Simulation summary

Q: What does r2SCAN+U give for SrNi2V2O8 (R-3) (T = 300 K)?
A: The a-axis lattice thermal conductivity of a single 100 nm grain is 1.9 W/(m K), the b-axis κph within one 100 nm crystallite is 1.9 W/(m K) and the intragranular κ_lat along the c axis (grain size 100 nm) is 1.1 W/(m K).

Q: What does r2SCAN give for Ba3Al(BO3)3 (R-3) (T = 300 K)?
A: The a-axis lattice thermal conductivity of a single 100 nm grain is 1.9 W/(m K), the b-axis κph within one 100 nm crystallite is 1.9 W/(m K) and the intragranular κ_lat along the c axis (grain size 100 nm) is 2.8 W/(m K).